Simulation summary

Task: estimate the r2SCAN+rVV10 result for the etch step *Cu + *OH + HCl(g) → *Cu-Cl + H2O(g) (HCl turning OH into H2O; once the site has reacted with 1 HCl) on bare Cu2O(111) (1.24 nm² cell) (remark: other bonds change too; the saddle covers only a later part of the step; the surface is metastable, as it has a lower form).
Answer: change in surface-normal dipole per cell at the TS vs. the pre-reaction surface (outward positive) 0.24 e Å

Task: estimate the hybrid DFT (HSE06) result for the Au–In complex (Au_Si–In_Si) in diamond cubic Si (charge-state-specific ground-state geometry).
Answer: formation energy change ΔE_form at the VBM for defect charge +1 and a -1.5% hydrostatic change in cell volume 133 meV, formation energy change ΔE_form at the VBM for defect charge +1 and a +1.5% hydrostatic change in cell volume -131 meV, E_f(ε) − E_f(0) for charge state q = +1 with EF at the VBM, biaxial strain ε = -2% in the (001) plane, most favorable orientation 187 meV, E_f(ε) − E_f(0) for charge state q = +1 with EF at the VBM, biaxial strain ε = +2% in the (001) plane, most favorable orientation -152 meV, ΔE_form (-1% strain, uniaxial stress ∥ [110], q = +1, EF at VBM, most stable orientation) 77 meV and ΔE_form (+1% strain, uniaxial stress ∥ [110], q = +1, EF at VBM, most stable orientation) -91 meV

Task: estimate the rev-vdW-DF2 result for the SnSSe-on-SnSe₂ bilayer, AbC CbA stacked, with the SnSSe layer ordered Se-Sn-S upward (atomic planes listed from the bottom, A/B/C for anions, layers strained to share one in-plane unit cell) (remark: not checked against measurements).
Answer: electrostatic potential jump from the vacuum below to the vacuum above -318.3 mV

Task: estimate the r2SCAN with semicore states result for an O atom (bonded to 2 In and 1 Zn at 1.89 to 2.08 Å) in amorphous In-Ga-Zn-O (In:Ga:Zn = 2:1:3) (quenched sample no. 6, free of defects) (remark: such values missed their lab check; a learned potential made the glass).
Answer: ¹⁷O quadrupolar coupling constant C_Q 4.76 MHz

Task: estimate the B3LYP-D4/C-PCM result for the fourth transition state in the aqueous cleavage of the Ge-O bond of GeF3-OSi(OH)3 (a cluster model of a silicate of Ge) by HF (3 further explicit waters, etchant at 1 mol/L, associative path; at this point: Ge-O breaks and H transfer).
Answer: Ge-O bond distance (bond to the leaving group) 3.148 angstrom and magnitude of the imaginary frequency ν‡ 49 cm-1

Q: What does DFT (r2SCAN) give for lithium- and yttrium-codoped wurtzite ZnO, with 8.33% and 8.33% of cation sites occupied, respectively (zero stress, one Zn₄₀Li₄Y₄O₄₈ special quasirandom structure (SQS)) (remark: not checked against measurements)?
A: The static dielectric constant perpendicular to c at fixed strain is 9.17 and the static dielectric constant along c at fixed strain is 12.50.

Q: What does r2SCAN+rVV10 give for a neutral P atom on N's site in clean GaN(0001̄)-(2×2) surface with Ga adatoms (slab model with a 1.05 nm² lateral cell) (remark: this method missed its lab check)?
A: The segregation energy from the fifth atomic layer to a top-layer site that bears an adatom (negative if favourable) is -1.81 eV, the ΔE_seg, 5th atomic layer → threefold outermost-layer site (< 0 if favourable) is -1.57 eV and the segregation energy, E(atomic layer 3) − E(atomic layer 5) is -1.30 eV.

Q: What does ωB97X-D3(BJ) give for the ligand redistribution Hf(CH₃)Cl₃(g) + Al(CH₃)₃(g) → Hf(CH₃)₂Cl₂(g) + Al(CH₃)₂Cl(g)?
A: The length of the first reactant's hafnium–chlorine bond undergoing reaction is 2.33 angstrom, the Mayer bond index for the Hf-Cl bond that reacts in the first reactant is 1.14, the Hirshfeld charge of Hf in the first reactant is 0.68 e, the length of the reacting Al–C bond in the second reactant is 1.96 angstrom, the Mayer bond order in reactant 2 of the Al–C bond involved in the reaction is 1.05 and the Hirshfeld charge at the Al center of the second reactant is 0.59 e.

Task: estimate the ωB97M-V//ωB97X-D3(BJ) result for the homogeneous gas reaction in which Ru(CH₂CHCH₂)₂ oxidatively adds NH₃ to afford RuH(CH₂CHCH₂)₂(NH₂).
Answer: Eckart tunneling correction factor for the highest transition state at 100 °C 2.1, Eckart tunneling correction factor for the highest transition state at 200 °C 1.6, Eckart tunneling correction factor for the highest transition state at 300 °C 1.4 and Eckart tunneling correction factor for the highest transition state at 400 °C 1.3

Task: estimate the PBEsol ΔSCF on r2SCAN+rVV10 geometries result for a Cl atom (bonded to Hf of the surface) of reacted GeCl4 (split into Cl3Ge (on O) and Cl (on Hf)) on OH-terminated amorphous HfO₂ (6.7 OH nm⁻²) (coverage 0.84 × 10¹⁴ cm⁻²) (remark: not checked against measurements; one small patch, and a learned potential made the glass; other products may be lower).
Answer: Cl 2p3/2 binding energy shift relative to Cl bonded to Ge in gas-phase GeCl₄ -3.71 eV

Q: What does DFT (r2SCAN) give for an interstitial Ir atom in orthorhombic TiSi₂ in No. 70 (remark: not checked against measurements)?
A: The solution energy of Ir relative to bulk Ir is 1.48 eV.

Task: estimate the PBEsol on rescaled r2SCAN geometries result for Bᵢ diffusion in cubic Au in No. 225 (remark: the same calculation in r2SCAN missed its lab check on diffusivities).
Answer: Em (3D diffusion, without ZPE) 0.74 eV and 3D diffusion barrier with r2SCAN zero-point correction 0.72 eV

Task: estimate the DFT (r2SCAN) result for an In atom (bonded to 6 O; 3.58 Å from the defect) at interstitial H (charge +1; as a hydroxyl; nearest metals Zn at 2.3 Å, Zn at 2.5 Å, In at 2.6 Å, In at 2.8 Å and In at 2.8 Å) in amorphous In-Ga-Zn-O (In:Ga:Zn = 3:1:1) (remark: not checked against measurements; a learned potential made the glass; includes a lasting rearrangement of the glass; without the cell's charged background, about 0.2 eV higher per unit of positive charge; with the core hole its sign may differ).
Answer: initial-state In 1s core-level shift (CLS) from the mean In binding energy in the defect-free film -0.12 eV and initial-state indium 1s core-electron binding energy minus that of the same atom without the defect -0.02 eV

Task: estimate the r2SCAN on r2SCAN+rVV10 geometries result for one H2O molecule in GeSe₂ in non-crystalline form (lowest-energy site in one cell, centered 2.52 Å from the nearest atom of the pristine glass, shortest contact O–Ge 1.98 Å) (remark: not checked against measurements; a learned potential made the glass; bonds of the glass change).
Answer: solution energy (relative to the free gas, negative if bound) -0.37 eV

Q: What does HSE06 ΔSCF on r2SCAN+rVV10 geometries give for an N atom (bonded to 2 C and Si, and to Ti of the surface) of intact adsorbed SiMe2(NMe2)2 on hydroxylated anatase TiO2(001), with 4.7 terminal OH per nm² (coverage 0.78 per nm²) (remark: not checked against measurements; the real surface's full reconstruction is left out; at best metastable, as a reacted form is lower)?
A: The N 1s core-level shift with respect to N bound to 2 C and Si in gaseous bis(dimethylamino)dimethylsilane is 0.46 eV.

Q: What does ωB97M-V/SMD//B3LYP-D4 give for the aqueous cleavage of the Si-P bond of Si(OH)3-PH2 (a cluster model of phosphorus-doped silicon) by OH⁻ (3 further explicit waters, etchant at 1 mol/L, associative path) (remark: this method missed its lab check)?
A: The gas-phase ΔEel part of the activation Gibbs energy at 25 °C is 42.0 kJ mol⁻¹, the continuum solvation term of the activation Gibbs energy ΔG‡ at 25 °C is 7.0 kJ mol⁻¹, the ΔZPE term of the free-energy barrier ΔG‡ at 25 °C is -1.6 kJ mol⁻¹, the thermal enthalpy term ΔH‡_therm of the Gibbs energy of activation at 25 °C is -2.6 kJ mol⁻¹ and the entropy correction (-TΔS) to the Gibbs activation energy at 25 °C is 7.4 kJ mol⁻¹.